formula  space group  theory  E_f [eV per atom]
monoclinic Cs2Ga2O(BO3)2  P2_1/c, #14  DFT (r2SCAN)  -2.33
monoclinic Rh2SnTe  P2_1/c, #14  r²SCAN+rVV10  -0.46